{"formula": "Si(100) 2×1 with both atoms of every dimer bearing one Cl", "case": "etch step (*Ge)2SiCl2 + HCl(g) → (*Ge)SiCl3 + *GeH (HCl breaking the Si-Ge back bond; once the site has reacted with 1 Cl2; Ge in place of two of the site's Si neighbours), 1.18 nm² cell", "xc": "transition-state theory on RPBE//r2SCAN+rVV10", "remark": "r2SCAN+rVV10 missed its lab check on barriers; a lower path may exist; includes the strain of a crowded layer", "log10(rate/s⁻¹) per free site, from the gas at 1 Torr and 25 °C": -36.4, "log10(rate/s⁻¹) per free site, from the gas at 1 Torr and 250 °C": -19.7, "log10(rate/s⁻¹) per free site, from the gas at 1 Torr and 600 °C": -10.7}
{"formula": "a-InGaZnO (In:Ga:Zn = 2:1:1)", "case": "In atom (with a share of the trapped electrons; neighbours O at 2.11, 2.11, 2.35 and 2.43 Å; nearest metal Ga at 2.74 Å; 2.82 Å from the defect) at interstitial H (charge -1; as a hydroxyl; nearest metals In at 2.5 Å, In at 2.7 Å, Zn at 2.7 Å, In at 2.8 Å and Ga at 3.0 Å)", "xc": "r2SCAN ΔSCF", "remark": "not checked against measurements; a learned potential made the glass; metals trap two of the electrons, and in HSE06 such forms are almost never as stable as charge +1; includes a lasting rearrangement of the glass; without the cell's charged background, about 0.2 eV higher per unit of positive charge", "In 3d core-level binding energy shift relative to the In average in the defect-free film [eV]": 0.03}
{"formula": "monoclinic HfO2", "case": "Sn_Hf center, charge -2, atom: O with 3 Hf at 2.10 to 2.16 Å and 1 Sn at 2.60 Å, 2.6 Å from the defect", "xc": "r2SCAN ΔSCF", "remark": "such values missed their lab check", "O 1s core-level shift relative to the same site in the perfect crystal [eV]": -1.04, "O 1s binding energy minus its site-averaged value in the defect-free lattice [eV]": -0.80, "initial-state contribution to the O 1s core-level shift relative to the same site in the perfect crystal [eV]": -0.86, "screening contribution to the O 1s binding-energy shift with respect to the corresponding site in the pristine crystal [eV]": -0.18}
{"formula": "the reaction cyclo[C(CHC)CHCHCHCH]* → CHCHCHC(CH)CHC* on Ru(0001) precovered with 2.0 CN per nm²", "case": "1.02 nm² cell", "xc": "harmonic transition-state theory on r2SCAN+rVV10//rev-vdW-DF2", "remark": "the same calculation in rev-vdW-DF2 missed its lab check on clean surfaces' barriers", "log₁₀ of the forward rate constant kf (s⁻¹) at 200 °C": 2.4, "log₁₀ of the forward rate constant kf (s⁻¹) at 300 °C": 4.2, "log₁₀ of the forward rate constant kf (s⁻¹) at 400 °C": 5.5, "300 °C reverse rate constant, log10(k/s⁻¹)": 7.1}
{"formula": "gas-phase electron–NFCl collision process yielding the NF⁺ fragment ion, a neutral Cl atom and 2 free electrons", "xc": "CCSD(T)//ωB97X-D3(BJ)", "remark": "not checked against measurements", "thermodynamic threshold (T = 0 K) [eV]": 14.14}
{"formula": "perovskite-type SrTiO3 in which hafnium replaces 1 of the titanium atoms in 4 formula units", "case": "stress-free, space group P1", "xc": "PBEsol", "remark": "not checked against measurements", "lowest Γ-point optical phonon frequency (20-atom cell, no LO-TO splitting) [cm^-1]": 30, "highest Γ-point optical phonon frequency (20-atom cell, without LO-TO splitting) [cm^-1]": 828}
{"formula": "gaseous CFClBr2", "case": "name: dibromochlorofluoromethane", "xc": "ωB97M-V without VV10//ωB97X-D3(BJ)", "μ_tot [D]": 0.54, "mean static electronic polarizability ⟨α⟩ [Å3]": 10.7}
{"formula": "4H-SiC", "case": "In_C center, 4H polytype, hexagonal (h) C site, charge +1, 2 unpaired electrons, no free-carrier scattering, 1e20 defects/cm³, averaged over directions", "xc": "PBEsol (partly with r2SCAN force constants) + T-matrix and Boltzmann transport", "remark": "the same calculation in r2SCAN missed its lab check on dopants that give free carriers; the defect's scattering is probably a little low; leaves out scattering by the defect's spin or reorientation; from a small supercell, whose images affect the defect strongly; sensitive to a small gap between the defect's levels", "lattice contribution to the thermal conductivity at 200 K [W m⁻¹ K⁻¹]": 158, "lattice contribution to the thermal conductivity at 400 K [W m⁻¹ K⁻¹]": 92.6, "lattice contribution to the thermal conductivity at 600 K [W m⁻¹ K⁻¹]": 70.1}
{"formula": "Al3Y", "sg": "P63/mmc", "case": "interstitial Al", "xc": "r2SCAN + transition-state theory with r2SCAN vibrations", "remark": "this method missed its lab check on diffusion in compounds", "log10 of the defect diffusivity in the basal plane in cm²/s at 300 °C": -3.3}
{"formula": "organosilicate glass (SiCOH) with one methyl group to each Si (modelled as Si22C22O33H66)", "case": "one HF molecule", "xc": "rev-vdW-DF2 on r2SCAN+rVV10 geometries", "remark": "not checked against measurements; the glass is a bond-switching model; in some cells a lower path may be missing, or one of the path's saddles is unconfirmed, so the barrier may be too low, or the top is approximate, as no saddle converged", "median activation energy of permeability for 5 model cells (peak of the lowest-barrier path across the glass, gas-phase reference) [eV]": -0.06, "median diffusion barrier over 5 cells (highest point on the lowest-barrier path through the glass, relative to the lowest-energy site) [eV]": 0.45}
{"formula": "Pt_Mo in free-standing monolayer 2H-MoS2", "xc": "r2SCAN+rVV10 + SOC", "remark": "its spin or shape changed in this method; such values missed their lab check", "trap level Et − Ev (+1/0) [eV]": 0.30, "donor ionization energy (+1/0) [eV]": 1.43, "ε(+1/0) vs. vacuum [eV]": -5.83, "acceptor ionization energy (0/−1) [eV]": 1.33, "trap depth Ec − Et (0/−1) [eV]": 0.40, "ε(0/-1) vs. vacuum [eV]": -4.80}
{"formula": "OH-terminated disordered RuO2 layer on Ru(0001) at 3.8 OH/nm², modelling native ruthenium oxide", "case": "reaction HfCl4 → HfCl3* + Cl* at a full inhibitor layer of bis(dimethylamino)dimethylsilane (bound by SiMe2(NMe2)2 + H* → SiC4H12N* + C2H7N; 1.9 per nm²), less one molecule per cell,, 1.57 nm² cell", "xc": "r2SCAN+rVV10", "remark": "one patch of a glass that a learned potential made", "TS bond length of the reacting Hf–Cl pair [Å]": 2.79, "TS bond length of the reacting Hf–O pair [Å]": 3.29, "TS bond length of the reacting Cl–Ru pair [Å]": 3.32}
{"formula": "a-InGaZnO (In:Ga:Zn = 5:1:6)", "case": "Zn atom (bonded to 4 O; 3.00 Å from the defect) at interstitial H (charge -1; as H on metal; nearest metals Zn at 1.7 Å, In at 2.0 Å, In at 2.6 Å, Zn at 3.0 Å and Ga at 3.1 Å)", "xc": "r²SCAN", "remark": "such values missed their lab check; a learned potential made the glass; usually not the lowest form at this charge", "zinc-67 quadrupolar coupling C_Q [MHz]": -17.2, "asymmetry parameter η of the electric field gradient tensor": 0.86}
{"formula": "cleavage of hydrogen from surface-bound AlHCl2, with AlCl2 and H both staying adsorbed, on Al3Ta(110) terminated by aluminum", "xc": "rev-vdW-DF2", "Al-H bond length in the transition state (breaking bond) [Å]": 2.58, "magnitude of the TS imaginary frequency with the slab atoms held fixed [cm^-1]": 377, "Bader charge on the adsorbate in the transition state (net) [e]": -1.18, "E_ZPE(TS) − E_ZPE(IS) [eV]": -0.07}
{"formula": "α-cristobalite SiO2(101) with 4.9 single silanols per nm²", "case": "Cl atom (in Cl2H2NSi; bonded to Si; one of 2 alike) of the adsorbed product of the step O-SiCl3* + NH3 → O-SiCl2(NH2)* + HCl (earlier: SiCl4 binds at O-H and loses Cl as HCl), coverage 0.61 per nm²", "xc": "r2SCAN on r2SCAN+rVV10 geometries", "remark": "the product may have lower forms", "Bader charge on Cl in the ground state [e]": -0.75, "Bader charge on Cl in the core-hole state, including the charge of the hole [e]": 0.03, "adsorbate's uptake of Bader electrons in response to core ionisation (overstates the charge transfer)": 0.10, "initial-state Cl 2p3/2 CLS range over like atoms (max − min) [eV]": 0.10}
{"formula": "polar o-phase (Pca21) ZrO2 (001) layer between two grounded Ni-terminated NiSi2 (001) contacts", "case": "8 cation planes thick, fluorite-type NiSi2 strained to fit the film, abrupt single-domain model, polarization counted from cubic fluorite", "xc": "r2SCAN+rVV10", "remark": "not checked against measurements", "bulk ⟨Δz⟩ (mean out-of-plane polar cation–anion offset) [Å]": 0.29}
{"formula": "low-density amorphous structure of InGaZnO4 at 5.53 grams per cubic centimetre", "case": "Ga atom (neighbours O at 1.77, 1.77 and 1.80 Å; nearest metal In at 3.17 Å; 2.23 Å from the defect) at an O vacancy (charge +2; the missing O was bonded to 2 In, 1 Ga and 1 Zn; nearest metals Ga at 2.2 Å, In at 2.3 Å, In at 2.6 Å, Zn at 3.7 Å and Zn at 3.7 Å)", "xc": "r²SCAN", "remark": "such values missed their lab check; a learned potential made the glass; includes a lasting rearrangement of the glass", "⁷¹Ga quadrupolar coupling constant C_Q [MHz]": 64.4, "asymmetry parameter η of the electric field gradient tensor": 0.10}
{"formula": "Al5Mo", "sg": "R-3c", "case": "randomly placed Al vacancies, 6.2 per 100 lattice sites, or 8% of the Al sites", "xc": "PBEsol", "remark": "many defects may have changed form on relaxing", "RMS atomic displacement from lattice sites [Å]": 0.26, "largest principal strain against the perfect crystal at equal volume (in any cell, uncertain by up to 2 points) [%]": 0.7}
{"formula": "clean TiN(100) surface", "case": "(benzene)(1,3-cyclohexadiene)ruthenium adsorbed on a full inhibitor layer of acetic acid (bound by AcOH → C2H3O2* + ½ H2; 5.6 per nm²), less one molecule per cell,, 1.78 nm² cell", "xc": "transition-state theory on rev-vdW-DF2//r2SCAN+rVV10", "remark": "not checked against measurements; its electronic state is in doubt; with estimated vibrations", "Arrhenius activation energy for molecular desorption (250 °C) [eV]": 0.77, "log10 of the molecular desorption rate constant in s⁻¹ at 150 °C": 8.7, "log10 of the molecular desorption rate constant in s⁻¹ at 250 °C": 10.5, "log10 of the molecular desorption rate constant in s⁻¹ at 350 °C": 11.6}
{"formula": "gaseous CrCl⁺", "case": "quintet, cation of: chromium monochloride", "xc": "ωB97X-D3(BJ)", "energy of zero-point vibrations [eV]": 0.031, "harmonic vibrational wavenumber [cm^-1]": 503}
{"formula": "OH(ads) on Mo(321)", "xc": "rev-vdW-DF2", "remark": "this method missed its lab check", "formation energy relative to H2O(g) and H2(g) [eV]": -1.81}
{"formula": "missing oxygen atom in amorphous In-Zn oxide with an In-to-Zn atomic ratio of 5:1", "case": "mean over samples", "xc": "HSE06", "remark": "a learned potential made the glass; not checked against measurements", "long-range diffusion barrier relative to the most stable site, q = +2 [eV]": 1.19}
{"formula": "the gas-phase dissociation SnMe3Cl⁺ → SnMe3 + Cl⁺", "xc": "ωB97M-V//ωB97X-D3(BJ)", "remark": "not checked against measurements", "dissociation energy at 0 K [eV]": 8.11}
{"formula": "first transition state in the aqueous cleavage of the Si-O bond of Si(OH)-O at a bridgehead of the cage Si(OSiH2O)3SiH (a cluster model of SiO2) by H3PO4", "case": "3 further explicit waters, etchant at 1 mol/L, associative path; at this point: Si-O forms", "xc": "B3LYP-D4/C-PCM", "interatomic distance r(Si-O) for the bond to the departing group [Å]": 1.690, "unsigned wavenumber of the imaginary mode [cm^-1]": 107, "incipient Si–O bond length [Å]": 2.260, "forming bond–leaving group bond angle [°]": 178}
{"formula": "wurtzite InN", "sg": "P6_3mc", "case": "O_N center, with the pure elements as reservoirs", "xc": "rev-vdW-DF2 with HSE06 band edges", "remark": "an unsure finite-size correction; not checked against measurements", "midgap formation energy [eV]": -3.82, "equilibrium charge state for a mid-gap Fermi level [e]": 1}
{"formula": "perovskite-type CaTiO3 in which hafnium replaces 7 of the titanium atoms in 8 formula units", "case": "one quasi-random cell, stress-free, space group P-1, pseudocubic axes a ≤ b ≤ c, single domain at 0 K and fixed strain", "xc": "LDA", "remark": "not checked against measurements; r2SCAN+rVV10 overestimates undoped CaTiO3's permittivity", "a-axis large-signal dielectric constant κ for a ±1 MV/cm field swing": 49.6, "induced polarization P_ind (1 MV/cm, E ∥ a) [μC/cm²]": 4.31, "energy storage density at 1 MV/cm along the a axis [J/cm³]": 2.12}
{"formula": "formation of dmap* and SiCl* from SiClOCH(CH2N(CH3)2)(CH3)* on the NiSi(111) surface terminated by Ni and Si", "case": "dmap: 1-dimethylamino-2-propoxide", "xc": "optB88-vdW//rev-vdW-DF2", "remark": "the same calculation in rev-vdW-DF2 missed its lab check; the saddle has no imaginary mode on a rigid slab; the barrier may be too low, as DFT didn't follow the whole path", "forward barrier Ea,fwd, referenced to the adsorbed reactant [eV]": 0.33}
{"formula": "a shorted capacitor of polar (Pca21) HfO2 (001) between IrAl(110) electrodes", "case": "8 cation planes thick, CsCl-type IrAl strained to fit the film, abrupt single-domain model, polarization counted from cubic fluorite", "xc": "r2SCAN+rVV10", "remark": "not checked against measurements", "lower principal epitaxial strain of the electrode on the film (tensile positive) [%]": 0.8, "first principal strain ε1 of the electrode lattice-matched to the film (tension positive) [%]": 2.6}
{"formula": "a regular Zn-O bond near the interface of amorphous SiO2 on amorphous InGaZnO4 (model 2)", "case": "0.1 Å into the amorphous SiO2 from interface 1, total charge 0, reaction: Zn-O + H2 → Zn-H + H-O", "xc": "r²SCAN", "remark": "one path at one site in one model; may include a change elsewhere in the stack; not checked against measurements", "initial-state energy on the reaction path, measured from the bare neutral site and isolated H2 [eV]": 0.15, "relative energy of the transition state (zero: separated neutral site and H2 gas molecule) [eV]": 1.61, "ΔEFS vs. neutral site + H2(g) [eV]": 0.32}
{"formula": "reaction Ti(cyclo[CCHCHCHCH])(N(CH3)2)3* → Ti(N(CH3)2)3* + cyclo[CCHCHCHCH]* on Al-terminated Al3Ti(110)", "xc": "rev-vdW-DF2", "remark": "the barrier may be too low, as DFT didn't follow the whole path", "Ti-C bond length in the transition state (breaking bond) [Å]": 3.17, "magnitude of the TS imaginary frequency with the slab atoms held fixed [cm^-1]": 75, "Bader charge on the adsorbate in the transition state (net) [e]": -1.91, "E_ZPE(TS) − E_ZPE(IS) [eV]": -0.02}
{"formula": "otherwise bare Si0.5Ge0.5(001)-2×1 surface, biaxially strained by −2.0% to match the in-plane lattice of Si", "case": "reaction SiH2CH3* → SiH2* + CH3* (decomposition of an adsorbed fragment; the group's CH3 moves to a surface Si atom that is three or more bonds from its site, and its Si atom bonds to a surface Ge atom that is two bonds from its site) at the two atoms of one dimer (Si-SiH2CH3 and Si-H), 2.36 nm² cell", "xc": "r2SCAN+rVV10", "remark": "this method missed its lab check on barriers; a state with two lone dangling bonds may have a lower, spin-polarized form; one random arrangement of the alloy", "forward barrier from the beginning of the reaction path [eV]": 1.25, "barrier for the reverse reaction [eV]": 1.46}
{"formula": "gas-phase electron–H2O collision process yielding the OH⁺ fragment ion, a neutral H atom and 2 free electrons", "xc": "PBE0-D3(BJ)//ωB97X-D3(BJ)", "remark": "not checked against measurements", "thermodynamic threshold (T = 0 K) [eV]": 17.83}